Calculated properties

Cmc21 Rb2Se3(110) on I-42m Ag2BaGeS4(100) was studied in r2SCAN+rVV10, where its work of separation W_sep equals 0.499 J/m², its closest atomic contact across the interface equals 2.86 Å and its interface dipole potential step ΔV equals -1.25 eV.
Within r2SCAN+rVV10, the Li3TaO4(001) [C2/c]/LaN(100) [Fm-3m] interface is found to have a work of separation W_sep of 1.12 J/m², a closest atomic contact across the interface of 1.92 Å and an interface dipole potential step ΔV of 1.10 eV.
the Ag(001)/baddeleyite-type ZrO2(−111) interface was studied in r2SCAN+rVV10 (remark: this method failed a lab check: a work of adhesion's change between two substrates), where its work of separation W_sep equals 0.770 J/m², its W_ad (capped at 2γ_metal) equals 0.773 J/m² and its wetting angle θ equals 114 degrees. In experiments on Ag on ZrO2, the work of adhesion is 0.43 J/m² (liquid metal).
Within r2SCAN+rVV10, the Sn(110) [I4_1/amd]/V(100) [Im-3m] interface, fit 4 is found to have a work of separation W_sep of 2.85 J/m², a closest atomic contact across the interface of 2.68 Å and an interfacial contact potential of 0.688 eV.
I4/mmm HfH2(101) on Im-3m W(110) was studied in r2SCAN+rVV10, where its work of separation W_sep equals 3.75 J/m², its closest atomic contact across the interface equals 1.90 Å and its interfacial contact potential equals -1.16 eV.
the AuSn(10-10) [P6_3/mmc]/Ta2B(001) [I4/mcm] interface was studied in r2SCAN+rVV10, where its work of separation W_sep equals 2.89 J/m², its closest atomic contact across the interface equals 2.76 Å and its interfacial contact potential equals -0.614 eV.
Within r2SCAN+rVV10, the Pt(110) [Fm-3m]/LaRhO3(001) [Pnma] interface, fit 3 (remark: this method failed a lab check: work of separation) is found to have a work of separation W_sep of 2.50 J/m².
Within r2SCAN+rVV10, the In(101)/N-terminated Ta2N(−12−11) interface is found to have a work of separation W_sep of 1.85 J/m², a W_ad (capped at 2γ_metal) of 1.03 J/m², a wetting angle θ of 0 degrees and an interfacial separation of 1.68 Å.